DFT (PBEsol) predicts that the MoAs2 (110) surface [Cmc21] (9.3 Å thick) has a calculated band gap of 0.00 eV. Experiment gives bulk MoAs2 (C2/m) a band gap of 0 eV (a metal, no gap). HSE06 hybrid DFT predicts that the Tl2SeI4 (101) surface [I4/mmm] (11.7 Å thick) has a calculated band gap of 2.21 eV. HSE06 hybrid DFT predicts that the In2Ga2STe5 (010) surface [Cm] (4.2 Å thick) has a calculated band gap of 2.01 eV. BEEF-vdW predicts that InGa3Al3N7 [Cm] has a calculated band gap of 1.87 eV. N12 gives the YbPdZn (001) surface [Pnma] (15.6 Å thick) (remark: 4f levels left out) a calculated band gap of 0.00 eV. r2SCAN-L predicts that Pt2Ni2Cu3Ru [I4mm] has a calculated band gap of 0.00 eV. HISS gives the (10-10) surface of La2Rh3Ge [P63/mmc] (4.9 Å film) a calculated band gap of 0.00 eV. HSE06 hybrid DFT predicts that the (100) surface of Ca2Zn3 [Immm] (6.6 Å film) has a calculated band gap of 0.00 eV.